First-principles data

SrSn2Si2 [P-3m1], +1.5% uniaxial strain along [0001]; PBE; total energy per atom referenced to zero strain: 0.814 meV per atom; uniaxial stress (tension positive): 0.677 GPa
CuAl [P4/mmm], -1.5% uniaxial strain along [110]; r2SCAN (remark: doubtful: it relaxed to a cell whose proportions differ from the given one's by over 8%); N(E) within ~0.2 eV of EF: 0.278 states/eV per atom; average Fermi velocity: 9.482 10⁵ m/s; total energy per atom referenced to zero strain: 1.517 meV per atom; uniaxial stress (tension positive): -2.036 GPa
CuAu-ordered InAlAs2, +1.2% biaxial strain in the (001) plane; PBE; CBM effective mass: 0.05 m₀
WSiC2 [P3m1], P3m1 order with 12% unlike pairs; SevenNet-l3i5 (machine-learned potential); ΔE relative to the P63mc configuration: -100.3 meV per atom
Mn5Se8 [C2/m]; RPBE; theoretical electronic band gap: 0.00 eV
La3Mn5SnO14 [P321]; PBE+U; maximum atom-resolved spin moment: 4.170 μB
NiCo2Mn3 [P-3m1]; LDA; mean atomic volume: 10.9 Å³ per atom
hcp Li [P63/mmc], +3.6% biaxial strain in the (11-20) plane; PBE+D3; lowest zone-centre optic mode frequency (negative when imaginary): 92.63 cm^-1
NbW [Cmmm]; PBEsol (remark: without LO-TO splitting); highest Γ-point phonon frequency: 236 cm^-1
cadmium germanium nitride (CdGeN2) [P3m1], +2% biaxial strain in the (0001) plane; PBE; a-axis length: 3.393 Å; unit cell dimension c: 5.763 Å; density: 6.155 g/cm³; average nearest-neighbor distance: 1.963 Å; εzz (z normal to the (0001) plane): -1.059 %
CaNi4O8 [R-3m]; PBEsol; density: 4.400 g/cm³; average nearest-neighbor distance: 1.921 Å; a-axis length: 5.655 Å; unit cell dimension c: 16.47 Å; mean bond length between the Ni site and its 6 nearest neighbours: 1.900 Å
caesium graphite (CsC8) [P6/mmm]; LDA; N(E) within ~0.2 eV of EF: 0.222 states/eV per atom